Within PBE+D2, a sheet of H2MnO2 is found to have a net magnetization of 1.00 μB/atom. YNiGaAl2 intermetallic (Pnma, orthorhombic) was studied in GGA-PBE, where its net magnetization equals 0.00 μB/atom. Within PBE+U, VBaP2O8 (C2/c, monoclinic) is found to have a net magnetization of 0.08 μB/atom. Within WC, IrNiCu intermetallic (Fmm2, orthorhombic) (remark: doubtful) is found to have a net magnetization of 0.24 μB/atom. Within GGA-PBE, the manganese zinc telluride MnZnTe2 (Cm, monoclinic) ((010) plane strained biaxially by +1.5%, remaining dimensions unchanged) is found to have a net magnetization of 0.00 μB/atom. Within PBE+U, the gadolinium osmium silicide Gd2OsSi3 (P6_3/mmc, hexagonal) is found to have a net magnetization of 0.00 μB/atom. rhodochrosite (manganese(II) carbonate) (R-3c, rhombohedral) (-1% strain applied along the [11-20] axis) was studied in GGA-PBEsol, where its net magnetization equals 0.00 μB/atom. As measured, Mn0.5Cr0.5O2 (alloy, orthorhombically distorted rutile, CaCl2 type, Pnnm) at ambient pressure has a saturation moment per atom of 0.107 μB. CrMnO4 (Cmmm) (at 5 GPa) was studied in LDA, where its net magnetization equals 0.14 μB/atom. Within PBE+U, the iron mercury oxide Fe6HgO8 (Fm-3m, cubic) is found to have a net magnetization of 1.47 μB/atom. the lanthanum iron cobalt oxide La2FeCoO6 (C2/m, monoclinic) was studied in GGA-PBEsol, where its net magnetization equals 0.40 μB/atom. As measured, CoFe (phase not stated) has a saturation moment per atom of 2.4 μB (293 K). Within GGA-PBEsol, CoFe intermetallic (C2/m, monoclinic) is found to have a net magnetization of 2.14 μB/atom. Within HSEsol, the sodium neodymium oxide NaNdO2 (I4_1/amd, tetragonal) (remark: not the ground state) is found to have a net magnetization of 0.75 μB/atom.